Calculated properties

ωB97X-D3(BJ) run on gaseous P(SiH3)2⁺, singlet, rearranged, cation of: bis(silyl)phosphorus finished: shortest phosphorus–silicon distance = 2.097 Å
DFT-r2SCAN run on P substituting for Si at the (011) twin boundary in C54 TiSi2, 3.53 solute atoms per nm², with a the shortest axis and c the longest (remark: the solute's site lies off the boundary plane) finished: closest P-Si approach = 2.46 Å, closest P-Ti approach = 2.50 Å, P solute Bader net charge = -1.18 e, increase in normal expansion over the pure, solute-free grain boundary = -0.03 Å